r²SCAN gives the (11-20) surface of CaGa10O16 [R3m] a surface energy of 1.27 J/m2.

Meep, on r2SCAN+rVV10 gives Nd3AsSe2 [Immm] (gap: HSE06, wavelength: 193, period: 40, width: 12, height: 150) a wire-grid extinction ratio at 193 nm of 39.8 dB and a wire-grid transmittance at 193 nm of 55 %.

r²SCAN predicts that trigonal V₂Mn₃Al(02-21) [P-3m1] has a work function of 3.72 eV.

Boltzmann equation in r2SCAN+rVV10 predicts that ZrAsS [Immm] (remark: without scattering by electrons; metallic, and in good metals electrons carry most of the heat; the lattice part leaves out scattering by electrons, so may be too high) has a ratio of the best direction's lattice thermal conductivity to the worst's at 300 K by the Boltzmann equation in r2SCAN of 1.79, a lattice thermal conductivity in its worst direction at 300 K by the Boltzmann equation in r2SCAN of 12.23 W/(m K) and a mean lattice thermal conductivity in r2SCAN with dispersion forces at 300 K of 17.3 W/(m K).

r²SCAN gives orthorhombic ScHf₂Sb [Cmcm] a highest vibration at Γ, without the longitudinal shift of 208 cm⁻¹, a lowest optical vibration of 71 cm⁻¹ and a frequency of Sc in step with its own copies of 177.9 cm⁻¹.

Boltzmann transport at a constant relaxation time (r2SCAN's bands fitted to HSE06's, with spin-orbit coupling) predicts that monoclinic Sr₄Cu₂O₇ [P2₁/c] (temperature: 300, bands: hse06, doping: 20) has a Seebeck coefficient with 10²⁰ electrons per cm³ at 300 K from the bands alone of -277 μV/K, a conductivity mass with 10²⁰ electrons per cm³ at 300 K of 3.48 mₑ, a complexity factor with 10²⁰ electrons per cm³ at 300 K of 1.2, a peak power factor with electrons at 300 K for 10 fs of 7.9 μW/(cm K²), a peak power factor with electrons at 300 K for 10 fs along the best axis of 10.9 μW/(cm K²) and a ratio of the best axis's peak power factor with electrons at 300 K to the worst axis's at that doping of 2.6.

r2SCAN+rVV10 gives CuGa3As2Se2 [P-4m2] a formation energy of -0.49 eV/atom.

r2SCAN+U gives double perovskite NiMnIn₂O₆(111) an ionization energy of 6.34 eV.

r2SCAN+rVV10 predicts that tetragonal LiAlSnSe₄(112) [I-4] has a surface energy of 0.67 J/m2.

r2SCANh gives orthorhombic Ca₃Pb₂O₇ [Cmc2₁] a calculated least direct gap of 2.25 eV, a density of 6.39 g/cm³ and an energy above competing phases of 42 meV/atom.

HSE06 predicts that KHoW2O8 [C2/c] has a static dielectric constant of 12.8.

r2SCAN+DMFT at 600 K with a fixed double counting, paramagnetic, with an assumed rate for phonons gives tetragonal Fe₅Pt₄ [I4/mmm] a resistivity at 600 K by DMFT of 75 μΩ cm and a paramagnet's Seebeck coefficient at 600 K by DMFT of -5 μV/K.

phonons alone in r2SCAN, at 300 K gives cubic Zr₄BN₃ [Pm-3m] a mean free path of electrons at 300 K in r2SCAN of 6.2 nm.

HSE06 gives hexagonal InGa₃Te₄ [P6₃mc] a calculated band gap of 0.91 eV.

r2SCAN+rVV10 gives the (110) surface of Ca4TiN4 [P-1] a surface energy of 1.31 J/m2.

r²SCAN predicts that rhombohedral NaY₂F₇ [R-3m] has a volume of 14.1 Å³/atom.

fully quasi-harmonic phonons in HSE06 (with r2SCAN's k-mesh correction) gives rock-salt TiN [Fm-3m] a mean linear thermal expansion at 300 K in the full quasi-harmonic approximation by HSE06 of 7.1 10⁻⁶/K. Experiment gives it a linear thermal expansion coefficient of 9.4 10⁻⁶/K (mean).

r²SCAN gives antiperovskite K₃AuO a net magnetic moment of 0.00 μB/atom.

Boltzmann equation in r2SCAN+U predicts that orthorhombic Mn₂TiO₄ [Pnma] has a share of the lattice thermal conductivity that is tunnelling between modes at 300 K by the Boltzmann equation in r2SCAN+U of 27.13 % and a mean width of the phonons, as a share of their frequency, at 300 K by the Boltzmann equation in r2SCAN+U of 5.27 %.

r²SCAN predicts that orthorhombic Y₂Pt₈B(011) [Amm2] has a surface energy of 1.61 J/m2.

r²SCAN gives Y4Se3 [Cmmm] a density of 5.41 g/cm³, an energy above competing phases of 24 meV/atom, a cohesive energy of 5.15 eV/atom and a states at Fermi level of 0.51 per eV per atom.

r²SCAN gives monoclinic Ba₂GeP₂ [P2₁/c] a bulk modulus of 39 GPa.

HSE06 with spin-orbit coupling predicts that orthorhombic BaNb₂O₆ [Pmma] has an excess of the least direct gap over the band gap by HSE06 with spin-orbit coupling of 0.61 eV and a narrowing of HSE06's band gap by spin-orbit coupling of 0.00 eV.

r²SCAN predicts that the (221) surface of Li3Mg8Ag [C2/m] has a work function of 3.84 eV.

r2SCAN+rVV10 predicts that orthorhombic CsAgThS₃(010) [Cmcm] has a surface energy of 0.35 J/m2.

Boltzmann equation in the hybrid HSE06 predicts that rhombohedral MgHgTe₂ [R3m] has a share of the lattice thermal conductivity that is tunnelling between modes at 300 K by the Boltzmann equation in HSE06 of 3.00 %, a ratio of the best direction's lattice thermal conductivity to the worst's at 300 K by the Boltzmann equation in HSE06 of 1.39, a lattice thermal conductivity in its worst direction at 300 K by the Boltzmann equation in HSE06 of 2.01 W/(m K), a mean width of the phonons, as a share of their frequency, at 300 K by the Boltzmann equation in HSE06 of 4.00 % and a mean lattice thermal conductivity in HSE06 at 300 K of 2.5 W/(m K).

HSE06 gives tetragonal Cd₂GeSe₄ [I-42m] a formation energy of -0.57 eV/atom.

r²SCAN gives tetragonal La₃V₂N₆ [I4/mmm] a bulk modulus of 163 GPa.

HSE06 gives monoclinic Dy₂O₃ (remark: 4f levels left out) a calculated least direct gap of 5.78 eV and a calculated band gap with spin-orbit coupling of 5.56 eV. Measurements on Dy2O3 (Ia-3) find a band gap of 4.9 eV and a band gap of 5.0 eV.

r²SCAN gives tetragonal MnPt₂(116) [I4₁/amd] a work function of 5.04 eV.

r²SCAN predicts that monoclinic Zr₂Au [C2/m] has a bulk modulus of 122 GPa.

PBEsol predicts that triclinic MgPd₇Au₄ [P-1] has a net magnetic moment of 0.00 μB/atom.